Simulation summary

Formula & Symmetry & Method & Remark & top zone-centre optical mode [1/cm] \\
\hline
Al$_4$AsTe$_3$ & I4/mmm, #139 & SevenNet-0 (machine-learned potential) & without LO-TO splitting & 199 \\